Q: What does optB88-vdW on rev-vdW-DF2 geometries give for an ordered monolayer of the thiol C10H5F17S (R-SH → RS* + ½ H2, R = 1H,1H,2H,2H-perfluorodecyl) on (0001) face of bare rhenium (surface density 3.05 molecules per nm², 1 in each cell) (remark: this kind of calculation missed its lab check; such changes were mostly too negative; noisy by about 0.05 eV)?
A: The work function change upon coating is -0.20 eV.

Task: estimate the rev-vdW-DF2 result for an ordered monolayer of the silanetriol C10H7F17O3Si (O-H* + R-Si(OH)3 → O-Si(OH)2R* + H2O, R = 1H,1H,2H,2H-perfluorodecyl) on hydroxylated wurtzite ZnO(0001), with 5.6 bridging OH per nm² (surface density 2.77 molecules per nm², 1 in each cell) (remark: this kind of calculation missed its lab check; the polar slab has an unscreened field; such changes were mostly too negative; the silanes aren't cross-linked; protons moved, so the layer isn't quite the equation's product; includes a rearrangement of the surface).
Answer: work function change upon coating (vacuum level shift, no band bending) 3.20 eV

Task: estimate the r²SCAN+rVV10 on rev-vdW-DF2 geometries result for an ordered monolayer of the amine C6H7N (R-NH2 → RNH2*, R = phenyl) on (111) face of bare gold (surface density 3.43 molecules per nm², 1 in each cell) (remark: this kind of calculation missed its lab check; such changes were mostly too negative; without the herringbone reconstruction).
Answer: work function change upon coating -1.49 eV

Q: What does rev-vdW-DF2 give for an ordered monolayer of the thiol C18H38S (R-SH → RS* + ½ H2, R = octadecyl) on (0001) face of bare cobalt (surface density 3.81 molecules per nm², 1 in each cell) (remark: this kind of calculation missed its lab check; such changes were mostly too negative)?
A: The work function change upon coating is -1.78 eV.

Q: What does optB88-vdW on rev-vdW-DF2 geometries give for an ordered monolayer of the carboxylic acid C7H5F9O2 (R-COOH → RCOO* + H*, R = 1H,1H,2H,2H-perfluorohexyl, H* on a surface anion) on unfunctionalized AlN(10-10) (surface density 3.24 molecules per nm², 1 in each cell) (remark: this kind of calculation missed its lab check; such changes were mostly too negative)?
A: The work function change upon coating (vacuum level shift, no band bending) is -0.04 eV.

Q: What does rev-vdW-DF2 give for an ordered monolayer of the alkyne C12H5F17 (R-C≡CH → RCC* + ½ H2, R = 1H,1H,2H,2H-perfluorodecyl) on (110) face of bare tantalum (surface density 3.26 molecules per nm², 1 in each cell) (remark: this kind of calculation missed its lab check; such changes were mostly too negative)?
A: The work function change upon coating is 0.53 eV.

Q: What does BEEF-vdW on rev-vdW-DF2 geometries give for an ordered monolayer of the phosphonic acid C6H2F5O3P (R-PO(OH)2 → RPO3H* + H*, R = pentafluorophenyl, H* on a surface anion) on rutile SnO2, clean (110) surface (surface density 3.11 molecules per nm², 2 in each cell) (remark: this kind of calculation missed its lab check; sensitive to the slab's thickness; such changes were mostly too negative; protons moved, so the layer isn't quite the equation's product)?
A: The work function change upon coating (vacuum level shift, no band bending) is 0.02 eV.

Q: What does rev-vdW-DF2 give for an ordered monolayer of the phosphonic acid C12H24F3O3P (R-PO(OH)2 → RPO3H* + ½ H2, R = 12,12,12-trifluorododecyl) on (111) face of bare aluminum (surface density 3.63 molecules per nm², 1 in each cell) (remark: this kind of calculation missed its lab check; such changes were mostly too negative; a thicker slab binds a little more weakly)?
A: The work function change upon coating is -0.87 eV.